DFT results

Task: estimate the DFT-r2SCAN result for cubic Rh6Y2BC (Fm-3m).
Answer: bare intraband plasma frequency ħω_p 3.07 eV, energy of the lowest-lying plasmon 12.58 eV, percentage of solar radiation absorbed by an opaque slab 47 %, daylight transmittance of a 10 nm film 16 % and mean imaginary dielectric constant ε₂ due to interband transitions at wavelengths of 800 to 2500 nm 14

Task: estimate the DFT-r2SCAN result for CaTa2Al4 (I4/mmm).
Answer: bare intraband plasma frequency ħω_p 4.09 eV, lowest of the three principal unscreened plasma energies 3.63 eV, energy of the lowest-lying plasmon 16.62 eV, percentage of solar radiation absorbed by an opaque slab 44 %, daylight transmittance of a 10 nm film 27 % and hyperbolic spectral bandwidth Δ(ħω) 0.00 eV